Computed values

Q: What does LAK on r²SCAN geometries give for an O atom (bonded to 2 In and 2 Zn; 3.14 Å from the defect) at interstitial H (charge +1; as a hydroxyl; nearest metals Zn at 2.3 Å, Zn at 2.4 Å, Zn at 2.5 Å, In at 2.6 Å and Zn at 2.7 Å) in amorphous ternary oxide containing indium and zinc in a mole ratio of 1 to 2 (remark: such values missed their lab check; a learned potential made the glass; includes a lasting rearrangement of the glass)?
A: The quadrupole coupling C_Q of ¹⁷O is 2.42 MHz.

Task: estimate the DFT (r2SCAN) result for a free-standing 0.71 nm thick (001) film of TiSi2 (Cmcm) (4 atomic layers).
Answer: relaxed interlayer spacing (layers 1 and 2 from the top) 1.752 Å, relaxed interlayer spacing (layers 2 and 3 from the top) 1.841 Å and relaxed interlayer spacing (layers 3 and 4 from the top) 1.752 Å

Task: estimate the r²SCAN ΔSCF on r²SCAN+rVV10 geometries result for a C atom (in C12H28HfO4; bonded to H, O and 2 C; one of 4 alike) of reacted Hf(OiPr)4 (split into C9H21HfO3 (on O) and C3H7O (on Si)) on a-SiO2 (4.1 Si-CH3/nm²) (adsorption density 0.34 nm⁻²) (remark: not checked against measurements; one small patch, and a learned potential made the glass; other products may be lower).
Answer: core-level C 1s binding-energy shift (relative to C bonded to H, O and 2 C in gaseous Hf(OiPr)4) -0.40 eV, initial-state part of the C 1s shift (relative to C bonded to H, O and 2 C in gaseous Hf(OiPr)4) 0.22 eV and final-state (screening) part of the C 1s shift (relative to C bonded to H, O and 2 C in gaseous Hf(OiPr)4) -0.62 eV

Q: What does RPBE on rescaled rev-vdW-DF2 geometries give for outward diffusion of O at the Ru(10-10) surface (the most weakly bound atom of an adsorbed layer of 4.3 O atoms/nm² (3 per cell), with the others left on the surface, from its most stable site 2.15 to 4.3 Å deep to that up to 2.15 Å deep) (remark: not checked against measurements; not the effective barrier, as the route passes a lower minimum that would trap the atom)?
A: The energy of the saddle point relative to the starting site (without zero-point energy) is 1.38 eV.